DFT results

When a F atom occupying an O lattice site (F(O)) in rutile titanium dioxide (charge 0, spin 1/2, about Cs symmetry, nucleus: Ti with 6 O at 1.88 to 2.01 Å, 2.84 Å from the atom with the most spin) is calculated with PBEsol on HSE06 geometries (remark: not checked against measurements), the quadrupole coupling constant eQV_zz/h for titanium-47 is 23.8 MHz.
We ran r2SCAN on HSE06 geometries on a Cu atom occupying a Ti lattice site (Cu(Ti)) in tetragonal strontium titanate (charge -1, spin 1, about C1 symmetry, nucleus: Ti with 6 O at 1.87 to 2.04 Å, 3.85 Å from the atom with the most spin, mean of 3 alike) (remark: not checked against measurements; some of the distortion may be the host's own) and found that its quadrupole coupling constant eQV_zz/h for titanium-47 is 3.53 MHz.